Calculated properties

substitutional Bi at the Σ7 (321)[-111] symmetric tilt grain boundary in fcc Au, 0 K tensile test normal to the grain boundary with no lateral cell relaxation, one Bi atom for every 0.32 nm² of boundary, 44-site bicrystal model measuring 5.1 Å in its narrowest direction with a boundary every 12 Å, original gauge length for strain taken as the clean bicrystal's length by r²SCAN => distance between the Au-Au neighbours that the load stretches most (at 0% strain) 3.04 Å, radius of the largest void, to the nearest nucleus (at 0% strain) 2.2 Å, radius of the largest void, to the nearest nucleus (at 18% strain) 2.7 Å, largest lateral slip between neighbouring atoms (at 18% strain) 2.6 Å